Computed values

Formula; Symmetry; Theory; Remark; Result
SrCuMnF7; C2/c; a test of r²SCAN's magnetic order (no splitting calculated); -; average altermagnetic spin splitting (HSE06) 0.000 eV
LiMgVF6; P4_2nm, tetragonal; r²SCAN+U; the magnetic order is undecided; "largest atom-resolved magnetic moment 1.54 μB; saturation magnetic polarisation J_s 0.24 T; energy change from FM to the most stable non-FM ordering 0.0 meV per magnetic atom"
Sr2IrNbO6; P2_1/c, monoclinic; HSE06; -; calculated smallest valence-to-conduction band separation at the same k-point 2.79 eV
ordered Mg0.25Zn0.75Se; P-43m, cubic; r²SCAN+rVV10; -; formation energy -0.97 eV/atom
Al5Cr3O12; P1, triclinic; r²SCAN+U; -; cell volume per atom 9.0 Å3/atom
Ba2EuWO6; Fm-3m, cubic; HSE06; -; calculated E_gap 0.46 eV
YbTa2Te4; Pmm2, orthorhombic; r²SCAN+rVV10; -; calculated smallest valence-to-conduction band separation at the same k-point 0.40 eV
antiperovskite Ni3InN; -; r²SCAN+rVV10; -; "mass density 9.05 g cm⁻³; decomposition energy ΔE_d (compound minus competing phases) -46 meV/atom; crystal binding energy relative to isolated atoms 4.61 eV/atom; D(E_F) 0.30 per eV per atom"
LiNbNi2Sb2; I-42d; r2SCAN; -; cell volume per atom 17.3 Å3/atom
LiAcSiO4; Pbcn, orthorhombic; HSE06; -; cell volume per atom 12.4 Å3/atom
Na2ZnCo2O5; Cm; r2SCAN; -; net spin moment 0.00 μB per atom
LiBa3Cu2P3; P-62m, hexagonal; r²SCAN+rVV10; -; "mass density 5.00 g cm⁻³; decomposition energy ΔE_d (compound minus competing phases) 19 meV/atom; crystal binding energy relative to isolated atoms 3.97 eV/atom"